compound; case; functional; remark; result
a-InZnO (In:Zn = 1:5); "Zn atom (bonded to 4 O; 3.78 Å from the defect) at an O vacancy (charge +2; the missing O was bonded to 1 In and 3 Zn; nearest metals Zn at 2.0 Å, Zn at 2.2 Å, Zn at 2.5 Å, In at 2.6 Å and In at 3.3 Å)"; r2SCAN meta-GGA; "such values missed their lab check; a learned potential made the glass; the sign means little, as η is near 1"; "⁶⁷Zn NMR quadrupolar coupling parameter C_Q -19.7 MHz; asymmetry ηQ of the quadrupole coupling tensor 0.95"
a-GaZnO (Ga:Zn = 1:1); "Zn atom (bonded to 4 O; 3.02 Å from the defect) at interstitial H (charge -1; as H on metal; nearest metals Zn at 1.6 Å, Ga at 2.1 Å, Ga at 2.4 Å, Zn at 3.0 Å and Zn at 3.1 Å)"; HSE06 on r²SCAN geometries; "such values missed their lab check; a learned potential made the glass; usually not the lowest form at this charge"; ⁶⁷Zn NMR quadrupolar coupling parameter C_Q 25.7 MHz
amorphous In-Ga-Zn-O (In:Ga:Zn = 1:3:2); "Zn atom (neighbours O at 1.90, 1.95, 1.96 and 2.05 Å; nearest metal Ga at 2.79 Å; 2.31 Å from the defect) at an O vacancy (charge +2; the missing O was bonded to 1 In, 2 Ga and 1 Zn; nearest metals In at 2.1 Å, Zn at 2.3 Å, Ga at 2.4 Å, Ga at 2.4 Å and In at 2.8 Å)"; HSE06 on r²SCAN geometries; "such values missed their lab check; a learned potential made the glass"; "⁶⁷Zn NMR quadrupolar coupling parameter C_Q 28.4 MHz; asymmetry ηQ of the quadrupole coupling tensor 0.50"
a-GaZnO (Ga:Zn = 2:1); "Zn atom (bonded to 4 O; 3.94 Å from the defect) at an O vacancy (charge +2; the missing O was bonded to 2 Ga and 1 Zn; nearest metals Zn at 1.9 Å, Ga at 2.5 Å, Ga at 2.8 Å, Ga at 2.8 Å and Ga at 3.2 Å)"; r2SCAN meta-GGA; "such values missed their lab check; a learned potential made the glass"; "⁶⁷Zn NMR quadrupolar coupling parameter C_Q 50.6 MHz; asymmetry ηQ of the quadrupole coupling tensor 0.63"
a-GaZnO (Ga:Zn = 1:5); "Zn atom (bonded to 4 O; 3.42 Å from the defect) at an O vacancy holding two H (charge +2; as one H on metal and a hydroxyl; the missing O was bonded to 2 Ga and 1 Zn; nearest metals Ga at 1.7 Å, Zn at 2.0 Å, Ga at 2.9 Å, Zn at 3.0 Å and Ga at 3.3 Å)"; HSE06 on r²SCAN geometries; "such values missed their lab check; a learned potential made the glass; the sign means little, as η is near 1"; ⁶⁷Zn NMR quadrupolar coupling parameter C_Q 21.7 MHz
amorphous In-Ga-Zn-O (In:Ga:Zn = 3:1:1); "Zn atom (bonded to 4 O; 3.11 Å from the defect) at an O vacancy (charge +2; the missing O was bonded to 2 In and 2 Zn; nearest metals In at 2.0 Å, In at 2.2 Å, Zn at 2.6 Å, Zn at 2.9 Å and Zn at 3.1 Å)"; r2SCAN meta-GGA; "such values missed their lab check; a learned potential made the glass; includes a lasting rearrangement of the glass"; "⁶⁷Zn NMR quadrupolar coupling parameter C_Q -10.2 MHz; asymmetry ηQ of the quadrupole coupling tensor 0.61"
amorphous Ga-Zn oxide (Ga:Zn = 1:2); "Zn atom (bonded to 4 O; 3.85 Å from the defect) at an O vacancy holding one H (charge +1; as H on metal; the missing O was bonded to 1 Ga and 2 Zn; nearest metals Ga at 1.8 Å, Zn at 1.9 Å, Zn at 2.6 Å, Zn at 3.4 Å and Ga at 3.4 Å)"; HSE06 on r²SCAN geometries; "such values missed their lab check; a learned potential made the glass"; ⁶⁷Zn NMR quadrupolar coupling parameter C_Q 22.8 MHz
amorphous In-Ga-Zn-O (In:Ga:Zn = 1:1:2); Zn atom (bonded to 4 O at 1.94 to 2.14 Å) (the lower in coupling of 2 such), defect-free, quenched sample 7; r2SCAN meta-GGA; "such values missed their lab check; a learned potential made the glass"; "⁶⁷Zn NMR quadrupolar coupling parameter C_Q -22.3 MHz; asymmetry ηQ of the quadrupole coupling tensor 0.29"